Simulation summary

Formula & Case & Theory & Remark & Change in ionisation energy from the bare film (from the bulk band edge, mean of both faces) [eV] \\
\hline
free-standing (101) slab of polar orthorhombic (Pca21) HfO$_{2}$ with 8 cation layers & polar axis c, with 1 × (Cl⁻ added on the positive face and H⁺ added on the negative face) per 36 Å² cell & HSE06 on r2SCAN+rVV10 geometries & not checked against measurements; the bare film is only metastable; sensitive to the arrangement of H & 0.01 \\